Fe₂RuSi [Pmmm] / r2SCAN meta-GGA / ratio of absorption cross-section to particle volume for a small sphere suspended in water at wavelengths of 400 to 700 nm 12 μm²/μm³ / ratio of absorption cross-section to particle volume for a small sphere suspended in water at wavelengths of 700 to 1350 nm 3.4 μm²/μm³
Y2Sc4S9 [P-3c1] / r2SCAN meta-GGA / CBM effective mass 1.90 m0
Pt₂ZrAl [Pnma] / r2SCAN meta-GGA / volume per atom 16.8 Å³/atom
Hf₂Fe₃Si₄ [Cmce] / r2SCAN meta-GGA / normalized volume derivative of the magnetic moment, (V/M)(dM/dV) 2.62 / K 179 GPa
Mg₂GaAl [P4/mmm] / r2SCAN meta-GGA / enthalpy of formation -0.06 eV per atom
CaY₂Cu₂AgIn₃ [Amm2] / r2SCAN meta-GGA / electron occupation of the 5s subshell per indium atom 1.3 / centroid of the occupied In 5s PDOS (E_F = 0) -5.71 eV / electron occupation of the 5p subshell per indium atom 2.6 / centroid of the occupied In 5p PDOS (E_F = 0) -2.23 eV
Na₃Th(PO₄)(P₂O₇) [P1̄] / r2SCAN meta-GGA / electron occupation of the 6d subshell per thorium atom 1.4 / mean energy of the filled thorium 6d states measured from the valence band edge -3.77 eV / electron occupation of the 5f subshell per thorium atom 0.6 / mean energy of the filled thorium 5f states measured from the valence band edge -2.28 eV / electron occupation of the 3p subshell per phosphorus atom 1.1 / mean energy of the filled phosphorus 3p states measured from the valence band edge -4.73 eV
Rb₅Br₄F [I4] / r2SCAN+SOC / r2SCAN+SOC band gap 4.75 eV
CdInF₃ [C2/m] / r2SCAN+rVV10 / m*_h,b 0.44 m0 / hole mass 4° off the a-axis 0.81 m0 / hole eff. mass (4° from ab-plane normal) 6.7 m0
GaAl₂CrS₆ [C2/c] / r2SCAN meta-GGA / mean Bader effective charge Q_B of Ga 1.43 e / mean Bader effective charge Q_B of Al 2.35 e / mean Bader effective charge Q_B of Cr 1.44 e / mean Bader effective charge Q_B of S -1.26 e
tetragonal CsPbBr₃ / r2SCAN+rVV10 / conduction-band effective mass parallel to the ab plane 1.0 m0 / m_e*[001] 0.10 m0
Sr₃Ga₂HfO₈ [P3̄m1] / r2SCAN meta-GGA / ∂E_g/∂p 51.3 meV/GPa / calculated derivative of the band gap with respect to ln V -5.70 eV / calculated direct band gap deformation potential ∂E_g,dir/∂ln V -5.15 eV / K 111 GPa